| formula | space group | functional | remark | result |
|---|---|---|---|---|
| strontium terbium selenide (SrTb2Se4) | Pnma, no. 62 | r2SCAN+rVV10 | - | nearest-neighbour bond length d(Tb–Se) 2.80 Å; nearest-neighbour bond length d(Sr–Se) 3.20 Å |
| AgV2F12 | P-1 | r2SCAN+rVV10 | - | mh* (∥ layers) 32 m_0; valence-band density-of-states effective mass 15 m_0; effective density of states at the valence band edge at 300 K 1.5e+21 per cm³; energy offset ΔE to the next same-spin valence band 0.38 eV; magnitude of the VBM offset between spin channels 0.06 eV |
| La2IrAgC | P4/mmm | r2SCAN meta-GGA | - | nearest-neighbour bond length d(Ir–C) 1.93 Å; nearest-neighbour bond length d(La–C) 2.70 Å; nearest-neighbour bond length d(La–Ag) 3.32 Å |
| ordered Hf0.25Zr0.75 | P63/mmc, no. 194 | r2SCAN meta-GGA | - | plasma energy 3.88 eV; rms electron group velocity at EF 4.47 ×10⁵ m/s; product of resistivity and mean free path 15.5 ×10⁻¹⁶ Ω m²; lowest free-carrier plasma energy 3.82 eV; largest principal plasma frequency 4.00 eV; resistivity–mean free path product along the best axis 13.2 ×10⁻¹⁶ Ω m² |
| intermetallic Ca2RhPd | P4/mmm, no. 123 | r2SCAN meta-GGA | - | per-atom electron population of the occupied Rh(4d) states 9.0; Rh 4d-band center vs. EF (occupied states) -1.49 eV; per-atom electron population of the occupied Pd(4d) states 9.7; Pd 4d-band center vs. EF (occupied states) -2.83 eV |
| SrTeS2 | C2/c, no. 15 | r2SCAN+rVV10 | elastically unstable | elastic stiffness C11 85.8 GPa; elastic stiffness C12 39.3 GPa; elastic stiffness C13 19.5 GPa; elastic stiffness C22 55.5 GPa; elastic stiffness C23 13.4 GPa; elastic stiffness C33 44.8 GPa |
| yttrium iridium indium germanide (Y4Ir2InGe4) | C2/m, no. 12 | r2SCAN meta-GGA | - | plasma energy 2.36 eV; rms electron group velocity at EF 2.86 ×10⁵ m/s; product of resistivity and mean free path 28.1 ×10⁻¹⁶ Ω m²; lowest free-carrier plasma energy 2.08 eV; largest principal plasma frequency 2.69 eV; resistivity–mean free path product along the best axis 22.2 ×10⁻¹⁶ Ω m² |
| BaSrFe4O8 | Imm2 | r2SCAN+U | - | electron band mass 17.00 m_0 |
| C11H14N4O9Zn | P-1, no. 2 | r2SCAN+rVV10 | - | per-atom electron population of the occupied Zn(3d) states 9.9; DOS-weighted average of E − E_VBM over occupied Zn 3d states -4.64 eV; per-atom electron population of the occupied C(2p) states 2.4; DOS-weighted average of E − E_VBM over occupied C 2p states -5.52 eV; per-atom electron population of the occupied O(2p) states 4.8; DOS-weighted average of E − E_VBM over occupied O 2p states -4.08 eV |
| Mg2Ir2Ga | P4/mbm | r2SCAN meta-GGA | - | hyperbolic bandwidth 0.48 eV; mean interband ε″ (800–2500 nm) 5.4 |
| bismuth scandium iridium oxide (BiSc2IrO8) | Cmmm, no. 65 | r2SCAN meta-GGA | - | electron band mass 8.70 m_0 |
| thallium magnesium uranium telluride (Tl4MgU3Te8) | R-3m, no. 166 | r2SCAN+rVV10 | - | ΔHf -0.81 eV per atom |
| CaMg2SbAs | P3m1, no. 156 | r2SCAN+rVV10 | - | elastic stiffness C11 97.3 GPa; elastic stiffness C12 33.7 GPa; elastic stiffness C13 25.1 GPa; elastic stiffness C33 85.2 GPa; elastic stiffness C44 38.0 GPa; elastic stiffness C14 1.7 GPa |
| ω-hafnium | - | r2SCAN meta-GGA | - | average Bader charge of Hf 0.00 e |
| C28H24N2O4S4 | P-1, no. 2 | r2SCAN+rVV10 | - | average Bader volume per C atom 9.1 Å^3; average Bader volume per H atom 6.9 Å^3; average Bader volume per O atom 19.4 Å^3; average Bader volume per N atom 11.0 Å^3; average Bader volume per S atom 23.5 Å^3 |
| molybdenum silicide (MoSi) | Pnma, no. 62 | r2SCAN meta-GGA | - | zz component of the Mo electric-field-gradient tensor in its principal axis system -4.43 ×10²¹ V/m²; electric field gradient asymmetry η at the molybdenum nucleus 0.15; Mo quadrupolar coupling constant CQ (absolute value) 2.36 MHz; highest Mo NQR frequency 0.704 MHz; zz component of the Si electric-field-gradient tensor in its principal axis system -2.36 ×10²¹ V/m²; electric field gradient asymmetry η at the silicon nucleus 0.50 |
| TlCa2PuCl8 | P2/m | r2SCAN+rVV10 | - | atomic volume 29.8 Å^3/atom |
| C10H7F2N3O | P-1 | r2SCAN+rVV10 | - | G 5.0 GPa; Young's modulus E 13.4 GPa; negative ratio of transverse to axial strain 0.35; ρ 1.65 g/cm³; bulk modulus under hydrostatic loading 13.4 GPa; Ranganathan–Ostoja-Starzewski anisotropy index 7.1 |
| manganese iron boride (MnFe2B4) | Immm, no. 71 | r2SCAN meta-GGA | - | largest local spin moment inside an integration sphere 2.41 μB |
| intermetallic Sr2PdSn2 | C2/m, no. 12 | r2SCAN meta-GGA | - | average Bader volume per Sr atom 21.1 Å^3; average Bader volume per Pd atom 28.2 Å^3; average Bader volume per Sn atom 37.2 Å^3 |
| zinc titanium oxide (Zn3Ti2O7) | Cmc21, no. 36 | r2SCAN meta-GGA | - | atomic volume 10.2 Å^3/atom |
| Sr2Pd4Sb3As | P-4m2, no. 115 | HSE06 hybrid DFT | - | calculated electronic band gap 0.00 eV |
| strontium nickel gallium germanide (SrNiGaGe2) | I-4m2, no. 119 | r2SCAN meta-GGA | - | unscreened Drude plasma energy 3.99 eV; lowest principal unscreened plasma frequency 2.95 eV; energy of the lowest-lying plasmon 14.51 eV; negative of the ratio of the real to the imaginary part of the permittivity at 633 nm 0.06; solar absorptance αs (opaque) 45 %; visible transmittance T_vis at a film thickness of 10 nm 27 % |
| barium bismuth aluminum sulfide (Ba2BiAlS5) | Pnma, no. 62 | r2SCAN+rVV10 shifted to the HSE06 gap | - | index of refraction along a at a wavelength of 589 nm 2.46; refractive index along the b axis at 589 nm 2.55; refractive index for 589 nm light polarised parallel to the c-axis 2.50 |
| lanthanum nickel osmium bromide (La6NiOs2Br3) | C2/m, no. 12 | r2SCAN+rVV10 | - | reflectivity (450 nm) 38 %; reflectivity (550 nm) 38 %; reflectivity (633 nm) 35 %; reflectivity (650 nm) 35 % |
| Na4Cd2Si3O10 | C2/c, no. 15 | r2SCAN meta-GGA | - | Pugh's ductility index (B/G) 2.25; P-wave velocity VP 5.75 km/s; shear-wave speed cs 3.04 km/s; vm 3.40 km/s; TD 428 K; amorphous limit of the lattice thermal conductivity 1.2 W/m·K |
| C16H8F6O6S2 | P-1, no. 2 | r2SCAN+rVV10 | - | n-type DOS effective mass 6.2 m_0; effective density of states at the conduction band edge at 300 K 3.9e+20 per cm³; energy difference between the first and second conduction bands 1.39 eV; effective mass of holes 3.1 m_0; valence-band density-of-states effective mass 7.2 m_0; effective density of states at the valence band edge at 300 K 4.9e+20 per cm³ |
| barium calcium chromium fluoride (BaCaCrF7) | P2/c, no. 13 | r2SCAN+U | - | fully spin-polarised energy range at the top of the valence band 1.70 eV; E_CBM(opposite spin) − E_CBM 0.83 eV |
| ordered Ba0.8Sr0.2F2 | I4/m, no. 87 | r2SCAN shifted to the HSE06 gap | - | direct absorption edge (α = 1 μm⁻¹) 8.89 eV; calculated absorption edge offset above Eg 0.14 eV; direct absorption edge (α = 10 μm⁻¹) 9.47 eV; absorption coefficient at 589 nm from direct transitions 0.00 per μm; ideal PCE at 0.5 μm absorber thickness (direct transitions only) 0.0 % |
| MnAu4Al | C2/m | r2SCAN meta-GGA | - | elastic stiffness C11 194 GPa; elastic stiffness C12 128 GPa; elastic stiffness C13 109 GPa; elastic stiffness C22 150 GPa; elastic stiffness C23 134 GPa; elastic stiffness C33 167 GPa |
| intermetallic TiVRh | Cmmm, no. 65 | r2SCAN meta-GGA | - | zz component of the Ti electric-field-gradient tensor in its principal axis system -0.49 ×10²¹ V/m²; electric field gradient asymmetry η at the titanium nucleus 0.50; Ti quadrupolar coupling constant CQ (absolute value) 2.94 MHz; highest Ti NQR frequency 0.613 MHz; zz component of the Rh electric-field-gradient tensor in its principal axis system 5.86 ×10²¹ V/m²; electric field gradient asymmetry η at the rhodium nucleus 0.95 |
| intermetallic Sr3Pd2Ag9 | Immm, no. 71 | r2SCAN meta-GGA | - | minimum Ag–Ag interatomic distance 2.76 Å; nearest-neighbour bond length d(Pd–Ag) 2.81 Å; nearest-neighbour bond length d(Sr–Pd) 3.15 Å; nearest-neighbour bond length d(Sr–Ag) 3.18 Å |